formula  space group  case  method  remark  result  experimental value
BiSbSeTe₂  R3m  -  PBE+D3(BJ)  -  bulk modulus 41 GPa  -
Pb2SnSTe2  Cm  -  DFT (PBEsol)  -  energy of formation -0.4 eV per atom  -
Hf₃N₄  I4̄3d  neutral N-site vacancy (V_N), 28-atom cell  DFT (r2SCAN)  doubtful: the moment doesn't fit the electron count, so bands are partly filled on this k-mesh  net spin moment of the cell 0.850 μB; largest spin moment on one atom 0.112 μB  -
HfTaSe₃Te  Pm  S on the Se site (S_Se) (site 4 of 6), 1 in 12  MACE-MPA-0 (machine-learned potential)  doubtful: it includes the strain energy of another functional's geometry  substitution energy -0.4 eV  -
Zr₄Co₇Si₆  Im3̄m  Sn on the Si site (Sn_Si), 8.33% Sn  DFT (PBEsol)  -  lattice constant a 7.706 Å; mean distance from the doped site to its 10 nearest neighbours 2.712 Å; change in volume per atom 1.944 %  -
fcc Ag (001) surface  -  4.1 Å film  SCC-DFTB (tight binding)  -  density of states within about 0.2 eV of the Fermi level 0.414 states/eV per atom  -
ordered TiGa₀.₅Al₀.₅  Pmmm  under +1% of biaxial strain in the (001) plane ({100} on the underlying tetragonal axes)  SCAN  -  density of states within about 0.4 eV of the Fermi level 0.707 states/eV per atom  -
ordered InAs₀.₅P₀.₅  P4̄m2  -  DFT (PBE)  -  energy of mixing from InAs and InP in the F-43m structure 6.989 meV/atom  -
scheelite CaWO₄  -  -  DFT (PBEsol)  -  shear modulus (Hill average) 32.36 GPa; Young's modulus (Hill average) 85.75 GPa; elastic constant C11 144.2 GPa; elastic constant C12 67.29 GPa; elastic constant C13 46.66 GPa; elastic constant C33 129.2 GPa  shear modulus = 37.23 GPa (tetragonal, 293 K, Hill average of single-crystal elastic constants), Young's modulus = 96 GPa, C11 = 143 GPa (single crystal, 293 K), C12 = 55.4 GPa (single crystal, 293 K), C13 = 50.4 GPa (single crystal, 293 K), C33 = 125 GPa (scheelite, single crystal, 298 K)
HfTiS2Se2  Pm  sheet, 2 layers  rev-vdW-DF2  -  cleavage energy 0.4 J/m²  -
Ni₂TlS₂ (100) surface  I4/mmm  7.4 Å film  DFT (PBEsol)  -  work function 4.6 eV  -
TiMo (010) surface  Cmmm  4.7 Å film  EAM (force field)  -  surface energy 1.8 J/m²  -